| Compound | System | Theory | Remark | Result |
|---|---|---|---|---|
| S at the fcc Cu Σ7(111) twist grain boundary | 1 solute atom per 1.16 nm² | r2SCAN | only its sign was checked against measurements | Rice-Wang change in the work of separation per solute atom (negative if embrittling) (solute at its most stable site on either fracture surface) -1.69 eV; change in the work of separation per area (solute at its most stable site on either fracture surface) -0.23 J/m² |
| Si at the Ru(0001)/TiN(111) coincidence interface with Ti-terminated TiN | area per solute 1.01 nm², supercell with 16:13 surface cells, rotation angle 13.9°, in-plane strains in TiN of 0.3% and 0.3% | RPBE | the same calculation in r2SCAN missed its lab check; an idealized interface, with no sites tried inside the TiN; the conductor would break within itself first | Rice-Wang change in the work of separation per solute atom (negative if embrittling) (solute on the Ru fracture surface) -0.47 eV |
| interstitial H at the (101) twin boundary in MnP-type NiSi | one solute atom per 1.01 nm² | r2SCAN | not checked against measurements; the fracture surfaces are metastable | Rice-Wang change in the work of separation per solute atom (negative if embrittling) (solute left where the cleavage finds it) -0.53 eV; change in the work of separation per area (solute left where the cleavage finds it) -0.08 J/m²; free-surface segregation energy from an interstitial site in bulk NiSi (negative if bound) (solute left where the cleavage finds it) -1.31 eV |
| fcc Ir Σ5 (001) twist grain boundary containing N | 1 solute atom per 0.74 nm² | RPBE | only its sign in r2SCAN was checked against measurements | Rice-Wang change in the work of separation per solute atom (negative if embrittling) (solute left where the cleavage finds it) -2.12 eV |